{"formula": "bare Pt(111)", "case": "Cl atom (in Cl2Ti; bonded to Ti; one of 2 alike) of the adsorbed product of the step TiCl3* → TiCl2* + Cl* (earlier: TiCl4 dissociates at its bond to Cl), coverage 0.94 per nm²", "xc": "r2SCAN+rVV10", "remark": "the program warned about the relaxation's electronic state; the product may have lower forms", "Cl–Ti bond length [Å]": 2.22, "vertical offset Δz from the highest non-H atom of the pre-adsorption surface [Å]": 3.2}